First-principles data

[DFT-LDA] SrLiSn [P63/mmc], +1% biaxial strain in the (0001) plane (remark: doubtful): electronic density of states near the Fermi level (within about 0.4 eV) = 0.215 states/eV per atom
[revPBE+D3(BJ)] KF [Fm-3m, #225]: computed lowest direct bandgap = 6.396 eV [experiment: band gap 10.5 eV]
[DFT (PBEsol)] SiC [P63/mmc, #194]: electronic density of states near the Fermi level (within about 0.2 eV) = 0.121 states/eV per atom
[rev-vdW-DF2] Zn4ZrSb2As2 [P4/mmm, #123]: electronic density of states near the Fermi level (within about 0.2 eV) = 0.294 states/eV per atom
[SevenNet-l3i5 (machine-learned potential)] WMoC [I-4m2, #119], +1.6% uniaxial strain along [110]: E(ε) − E(0) = 1.846 meV per atom, stress along the uniaxial loading direction (positive for tension) = 2.907 GPa
[GFN1-xTB (tight binding)] SiSn [Fm-3m, #225], +1.5% biaxial strain in the (001) plane, other dimensions held: E(ε) − E(0) = 7.893 meV per atom, mean biaxial stress (tension positive) = 4.047 GPa
[DFT-LDA] SnSi2 [I-4m2, #119]: cell volume per atom = 23.6 Å³ per atom
[PBEsol0] ZnSe: computed lowest direct bandgap = 2.519 eV [experiment: band gap 2.58 eV (298 K, direct)]
[DFT (PBEsol)] KLiH2S2 [P-4m2, #115], at 8 GPa: volumetric change = -25.96 %
[MACE-MPA-0 (machine-learned potential)] Ge5Si6 [C2/c], at 6 GPa: cell volume per atom = 17.3 Å³ per atom
[DFT (PBEsol)] Ga5AlSb6 [P3m1, #156]: formation enthalpy = -0.11 eV atom⁻¹
[WC] ZrNbN2 [Pmm2], on the lattice of TaNbN2: computed electronic band gap = 0.00 eV
[r2SCAN meta-GGA] LaB2O4Cl [P-1, #2], at 8 GPa (remark: doubtful): directionally averaged hole effective mass (harmonic mean) = 2.032 m₀
[DFT (PBE)] Sr3CuFe2O6 [P4/mmm]: net spin moment = 0.50 μB/atom
[PET-OMat-S+D3(BJ) (machine-learned potential)] BeZnSe2 [P3m1, #156], +4.5% shear strain between [0001] and [11-20]: E(ε) − E(0) = 4.090 meV per atom, shearing stress = 1.455 GPa
[GFN1-xTB (tight binding)] Ti7V [P-6m2, #187], -1% biaxial strain in the (0001) plane: cell volume per atom = 17.2 Å³ per atom